Calculated properties

Compound & Case & Functional & Remark & Result \\
\hline
aluminum nitride & aluminum self-interstitial, net spin 1 μB at charge +2 and 0 μB at charge +1 & r²SCAN & one charge is never the lowest (negative U); such values missed their lab check & spectral width of the emission at T = 0 K (e⁻ capture, initial q = +2) 0.44 eV; emission linewidth at 0 K for hole capture by the +1 charge state 0.50 eV \\
GaN(10-10) with NH$_{2}$ and H coadsorbed one per site on all first-layer Ga and N atoms respectively & band of the wag of NH2 bonded to Ga (one mode per cell) at the reacting site after the step N-H* + SiMe3(NMe2) → N-SiMe3* + HNMe2, 1.0 nm² cell & rev-vdW-DF2 & the product may have lower forms & ω$_{harm}$ 716 cm^-1 \\